2H-WSe₂ (P6₃/mmc), Bi substituting for W (Bi_W) by DD-RSH-CAM → distance between Bi and its nearest neighbor Se in the -2 charge state 2.75 Å, magnitude of the Bi displacement from its lattice site for defect charge -2 0.16 Å